DFT results

With HSE06 ΔSCF on r2SCAN geometries, we obtain for a nearest-neighbor H_i–H_i pair in zinc-blende ZnS (charge 0, atom: S with 4 Zn at 2.32 to 2.37 Å, 2.8 Å from the defect) (remark: such values missed their lab check, which had only other elements) a change in sulfur 2p binding energy from its perfect-crystal value of -0.09 eV.

Calculations on Ca on Al's site next to S on N's site in wurtzite AlN (P63mc) (charge 0, atom: S with 3 Al at 2.18 Å and 1 Ca at 2.47 Å, part of the defect) with HSE06 ΔSCF on r2SCAN geometries (remark: such values missed their lab check, which had only other elements) yield a S 2p core-level binding energy shift relative to substitutional S on the N site in charge state +1 of -0.77 eV.

Calculations on a nearest-neighbor Nb_W–v_W pair in tungstenite (WS2) (P6_3/mmc, hexagonal) (2H polytype, at the measured lattice, charge -1, atom: S with 1 W at 2.36 Å and 1 Nb at 2.40 Å, 2.4 Å from the defect) with PBEsol ΔSCF on r2SCAN geometries (remark: such values missed their lab check, which had only other elements; less sure, as charge may have moved towards the hole) yield a change in sulfur 2p binding energy from its perfect-crystal value of -1.77 eV.

Calculations on a nearest-neighbor As_Si–S_C pair in 4H-SiC (P6_3mc, hexagonal) (4H polytype, charge +1, on the Si site with 4 C at 1.89 to 1.90 Å and the C site with 4 Si at 1.88 to 1.90 Å, atom: S with 3 Si at 2.14 Å and 1 As at 2.67 Å, part of the defect) with PBEsol ΔSCF on r2SCAN geometries (remark: such values missed their lab check, which had only other elements) yield a S 2p core-level binding energy shift relative to substitutional S on the C site in charge state +2 of -1.15 eV.

Calculations on a nearest-neighbor Be_Ga–S_O pair in β-Ga2O3 (C2/m, monoclinic) (charge +1, on the Ga site with 4 O at 1.84 to 1.87 Å and the O site with 3 Ga at 1.84 to 1.94 Å, atom: S with 1 O at 1.71 Å, 1 Be at 2.14 Å and 2 Ga at 2.34 to 2.61 Å, part of the defect) with r2SCAN ΔSCF (remark: such values missed their lab check, which had only other elements) yield a S 2p core-level binding energy shift relative to substitutional S on the O site in charge state 0 of 2.19 eV, an initial-state component of the S 2p XPS chemical shift, referenced to sulfur substituting for oxygen in the 0 charge state of 2.05 eV and a final-state component of the S 2p CLS (vs. S_O with q = 0) of 0.14 eV.

Calculations on a nearest-neighbor S_N–S_N pair in BN (F-43m, cubic) (charge 0, atom: S with 4 B at 1.77 to 2.23 Å, part of the defect) with PBEsol ΔSCF on r2SCAN geometries (remark: such values missed their lab check, which had only other elements) yield a S 2p core-level binding energy shift relative to substitutional S on the N site in charge state +1 of -2.00 eV.

With r2SCAN ΔSCF, we obtain for a nearest-neighbor F_N–S_N pair in wurtzite GaN (charge +1, atom: S with 4 Ga at 2.26 to 2.38 Å, part of the defect) (remark: such values missed their lab check, which had only other elements) a S 2p core-level binding energy shift relative to substitutional S on the N site in charge state +1 of -0.17 eV, an initial-state component of the S 2p XPS chemical shift, referenced to sulfur substituting for nitrogen in the +1 charge state of -0.10 eV and a final-state component of the S 2p CLS (vs. S_N with q = +1) of -0.07 eV.